At the r2SCAN meta-GGA level, an O atom (bonded to 2 In and 1 Ga; 3.13 Å from the defect) at an O vacancy holding two H (charge +2; as one H on metal and a hydroxyl; the missing O was bonded to 1 In and 3 Zn; nearest metals Zn at 2.0 Å, Zn at 2.0 Å, In at 2.1 Å, Zn at 2.4 Å and Zn at 3.6 Å) in a-InGaZnO (In:Ga:Zn = 1:1:2) (remark: not checked against measurements; a learned potential made the glass; without the cell's charged background, about 0.2 eV higher per unit of positive charge; with the core hole its sign may differ) shows an initial-state O 1s core-level shift (CLS) from the mean O binding energy in the defect-free film of 0.07 eV and an O 1s binding energy shift in the initial-state approximation, relative to the same atom without the defect of 0.15 eV. At the r2SCAN meta-GGA level, an O atom (bonded to 1 In, 1 Ga and 2 Zn; 3.54 Å from the defect) at interstitial H (charge +1; as a hydroxyl; nearest metals In at 2.6 Å, In at 2.6 Å, Ga at 2.8 Å, Zn at 3.1 Å and In at 3.1 Å) in amorphous InGaZnO4 of low density (5.53 g/cm³) (remark: not checked against measurements; a learned potential made the glass; includes a lasting rearrangement of the glass; without the cell's charged background, about 0.2 eV higher per unit of positive charge; with the core hole its sign may differ) shows an initial-state O 1s core-level shift (CLS) from the mean O binding energy in the defect-free film of 0.26 eV and an O 1s binding energy shift in the initial-state approximation, relative to the same atom without the defect of 0.01 eV. According to r2SCAN meta-GGA, an O atom (bonded to 1 In and 2 Ga; 2.77 Å from the defect) at an O vacancy holding one H (charge -1; as H on metal; the missing O was bonded to 1 In and 2 Ga; nearest metals Ga at 1.9 Å, In at 2.5 Å, Ga at 2.7 Å, In at 3.0 Å and In at 3.6 Å) in amorphous In-Ga-Zn oxide (In:Ga:Zn = 1:2:1) (remark: not checked against measurements; a learned potential made the glass; metals trap two of the electrons, and in HSE06 such forms are almost never as stable as charge +1; includes a lasting rearrangement of the glass; without the cell's charged background, about 0.2 eV higher per unit of positive charge; with the core hole its sign may differ) has an initial-state O 1s core-level shift (CLS) from the mean O binding energy in the defect-free film of 0.31 eV and an O 1s binding energy shift in the initial-state approximation, relative to the same atom without the defect of -0.05 eV. According to r2SCAN meta-GGA, an O atom (bonded to 3 In; 3.66 Å from the defect) at an O vacancy (charge +2; the missing O was bonded to 4 In; nearest metals In at 2.2 Å, In at 2.2 Å, In at 2.7 Å, In at 3.4 Å and In at 3.7 Å) in a-InGaZnO (In:Ga:Zn = 4:1:1) (remark: not checked against measurements; a learned potential made the glass; includes a lasting rearrangement of the glass; without the cell's charged background, about 0.2 eV higher per unit of positive charge; with the core hole its sign may differ) has an initial-state O 1s core-level shift (CLS) from the mean O binding energy in the defect-free film of -0.50 eV and an O 1s binding energy shift in the initial-state approximation, relative to the same atom without the defect of -0.06 eV.